Computed values

Compound & Case & Functional & Remark & Standard free energy change ΔG° at 25 °C [kJ/mol] \\
\hline
aqueous conversion of [As(C6H4O2)(OH)] (trigonal pyramidal, singlet, ligand bound by 2 phenolic O) to [As(C6H5O2)(OH)2] (trigonal pyramidal, singlet, ligand bound by 1 phenolic O, protonated at phenolic O) & balanced by liquid water; ligand, in any protonation state: catecholate & r2SCAN-D4/SMD//B3LYP-D4 with no outer waters & not checked against measurements & 19.9 \\